First-principles data

amorphous InGaZnO4 generated with a cooling rate of 270 K/ps, O atom (bonded to 2 In and 2 Zn at 2.01 to 2.22 Å), undefected host, quenched structure no. 8 / LAK on r²SCAN geometries (remark: such values missed their lab check; a learned potential made the glass) / oxygen-17 quadrupolar coupling C_Q 1.27 MHz